At the DFT-r2SCAN level, ordered W0.6Mo0.4N (space group Cm, monoclinic) (ε_biax = +1% in the (001) plane) shows a near-Fermi-level density of states (DOS, window half-width ≈ 0.2 eV) of 0.521 states/eV per atom, a strain energy E_s of 3.832 meV/atom and a mean in-plane stress σ_∥ (positive = tensile) of 6.235 GPa.
At the DFT-r2SCAN level, Mg2Y3Sn (space group P-3m1) (+1.2% biaxial strain in the (0001) plane) shows a near-Fermi-level density of states (DOS, window half-width ≈ 0.2 eV) of 0.608 states/eV per atom, a strain energy E_s of 3.158 meV/atom and a mean in-plane stress σ_∥ (positive = tensile) of 1.584 GPa.
According to vdW-DF-cx, S4 V1 W1 (space group Cm, monoclinic) has a near-Fermi-level density of states (DOS, window half-width ≈ 0.2 eV) of 0.508 states/eV per atom.
At the revTPSS level, Al3 La1 Mg4 (space group P4/mmm, tetragonal) (ε_biax = -1% in the (100) plane) shows a near-Fermi-level density of states (DOS, window half-width ≈ 0.2 eV) of 0.382 states/eV per atom.
According to DFT (LDA), Au2 In2 Sb1 (space group P3m1, trigonal) has a near-Fermi-level density of states (DOS, window half-width ≈ 0.2 eV) of 0.400 states/eV per atom.
At the TPSS level, Pt1 Rh1 Ru6 (space group P-6m2, hexagonal) shows a near-Fermi-level density of states (DOS, window half-width ≈ 0.2 eV) of 0.999 states/eV per atom.
According to SCAN, Al5 Cu2 Ta1 (space group I4/mmm, tetragonal) (at a pressure of 6 GPa) has a near-Fermi-level density of states (DOS, window half-width ≈ 0.2 eV) of 0.337 states/eV per atom.
Experimentally, unstrained CrS (monoclinic, C2/c) has an ordered moment of 3.4 μB (for Cr, neutron diffraction). According to DFT (LDA), CrS (space group P63/mmc) (+2.4% biaxial strain in the (0001) plane, other dimensions held) has a near-Fermi-level density of states (DOS, window half-width ≈ 0.2 eV) of 1.063 states/eV per atom, a ⟨v_F⟩ of 2.101 10⁵ m/s, a maximum atom-resolved spin moment of 1.845 μ_B, an E_MAE (easy axis > 0) of -0.014 meV/atom, an E_MCA/V (easy axis positive) of -0.175 MJ/m³ and a m_L (most magnetic element) of -0.030 μ_B.
At the r2SCAN+SOC level, N5 Sc4 Zr1 (space group I4/m, tetragonal) (ε_biax = -1% in the (100) plane) shows a near-Fermi-level density of states (DOS, window half-width ≈ 0.2 eV) of 0.140 states/eV per atom.
At the AM05 level, Ba5 Mg1 (space group C2/m, monoclinic) shows a near-Fermi-level density of states (DOS, window half-width ≈ 0.2 eV) of 1.592 states/eV per atom.
At the WC level, ε1-tricopper germanide shows a near-Fermi-level density of states (DOS, window half-width ≈ 0.2 eV) of 0.276 states/eV per atom.
At the LAK level, Ru3Rh (space group Pmm2) (on the lattice of Ru3Co) shows a near-Fermi-level density of states (DOS, window half-width ≈ 0.2 eV) of 0.791 states/eV per atom and a ⟨v_F⟩ of 5.617 10⁵ m/s.
According to DFT-r2SCAN, Mn2Au4Cu3 (space group C2/m) has a near-Fermi-level density of states (DOS, window half-width ≈ 0.2 eV) of 0.281 states/eV per atom, a spin polarisation of the electronic states near the Fermi level of -4.31 % and a maximum atom-resolved spin moment of 4.236 μ_B.
At the AM05 level, Cr5 Nb3 (space group Im-3m, cubic) shows a near-Fermi-level density of states (DOS, window half-width ≈ 0.2 eV) of 0.651 states/eV per atom.
According to LDA (VWN), Co1 Ir1 Mn1 Sn1 (space group F-43m, cubic) has a near-Fermi-level density of states (DOS, window half-width ≈ 0.2 eV) of 0.302 states/eV per atom, a ⟨v_F⟩ of 5.536 10⁵ m/s, a spin polarisation of the electronic states near the Fermi level of 81.08 % and a maximum atom-resolved spin moment of 3.372 μ_B.
At the r2SCAN-L level, C3 N1 V6 (space group R3, rhombohedral) (lattice parameters set to Ta6C3N values) shows a near-Fermi-level density of states (DOS, window half-width ≈ 0.2 eV) of 0.877 states/eV per atom.
According to v2-sregTM, Ge2 Ru1 V5 (space group P-4m2, tetragonal) (-1.6% [100] uniaxial strain) has a near-Fermi-level density of states (DOS, window half-width ≈ 0.2 eV) of 0.544 states/eV per atom.
According to DFT-r2SCAN, Co1 Ni1 Sb2 Zr2 (space group P-4m2, tetragonal) (lattice parameters set to Zr2CoNiBi2 values) has a near-Fermi-level density of states (DOS, window half-width ≈ 0.2 eV) of 0.463 states/eV per atom, a Voigt–Reuss–Hill shear modulus of 63.33 GPa, a Hill-averaged Young's modulus of 158.3 GPa, a c11 of 185.8 GPa, a c12 of 77.01 GPa and a c13 of 53.63 GPa.
According to DFT-PBEsol, MnP-type rhodium monoarsenide has a near-Fermi-level density of states (DOS, window half-width ≈ 0.2 eV) of 0.473 states/eV per atom.
At the r2SCAN+D3(BJ) level, Hf1 S2 Se2 Ta1 (space group C2/m, monoclinic) shows a near-Fermi-level density of states (DOS, window half-width ≈ 0.2 eV) of 0.353 states/eV per atom.
At the DFT-r2SCAN level, Sc2CoGa2 (space group Amm2) shows a near-Fermi-level density of states (DOS, window half-width ≈ 0.2 eV) of 0.644 states/eV per atom.
According to SOGGA11, MoNb2Si3Ge3 (space group C2) has a near-Fermi-level density of states (DOS, window half-width ≈ 0.2 eV) of 0.327 states/eV per atom.
At the MS1 level, Bi1 Pb2 Se6 Ti1 (space group R-3, rhombohedral) (ε_biax = -1% in the (0001) plane) shows a near-Fermi-level density of states (DOS, window half-width ≈ 0.2 eV) of 0.492 states/eV per atom.
According to SG4, Co1 Ge2 Ni1 Pd2 (space group P-4m2, tetragonal) has a near-Fermi-level density of states (DOS, window half-width ≈ 0.2 eV) of 0.433 states/eV per atom.
At the DFT-r2SCAN level, B6 Ta2 W1 (space group R-3m, rhombohedral) (+1% [11-20] uniaxial strain) shows a near-Fermi-level density of states (DOS, window half-width ≈ 0.2 eV) of 0.353 states/eV per atom, a strain energy E_s of 1.371 meV/atom and a σ (uniaxial, tension positive) of 4.894 GPa.
At the DFT-r2SCAN level, LaNiCuSi2 (space group P4/nmm) (+1.5% biaxial strain in the (001) plane) shows a near-Fermi-level density of states (DOS, window half-width ≈ 0.2 eV) of 0.386 states/eV per atom, a strain energy E_s of 4.311 meV/atom and a mean in-plane stress σ_∥ (positive = tensile) of 2.764 GPa.
According to DFT-PBEsol, Co5 Cu1 (space group P2/m, monoclinic) (ε_biax = +1.5% in the (010) plane) has a near-Fermi-level density of states (DOS, window half-width ≈ 0.2 eV) of 1.070 states/eV per atom, a spin polarisation of the electronic states near the Fermi level of -70.39 %, a maximum atom-resolved spin moment of 1.628 μ_B and a mean in-plane stress σ_∥ (positive = tensile) of 5.887 GPa.
According to LDA (VWN), NiAs-type niobium(II) sulfide (space group P63/mmc, hexagonal) (initialized in the NiAs-type phase) has a near-Fermi-level density of states (DOS, window half-width ≈ 0.2 eV) of 0.685 states/eV per atom and a ⟨v_F⟩ of 5.074 10⁵ m/s.
According to vdW-DF-cx, Ag1 Cu3 Sr4 (space group Pmm2, orthorhombic) has a near-Fermi-level density of states (DOS, window half-width ≈ 0.2 eV) of 0.541 states/eV per atom.
At the r2SCAN-L level, V3B4 (space group Immm) (at 2 GPa) shows a near-Fermi-level density of states (DOS, window half-width ≈ 0.2 eV) of 0.413 states/eV per atom.
At the DFT-PBEsol level, C1 Si1 Zr2 (space group P63/mmc, hexagonal) (lattice parameters set to Zr2GaC values) shows a near-Fermi-level density of states (DOS, window half-width ≈ 0.2 eV) of 0.344 states/eV per atom.
According to LDA (VWN), BaCaSb (space group P4/nmm) has a near-Fermi-level density of states (DOS, window half-width ≈ 0.2 eV) of 1.619 states/eV per atom.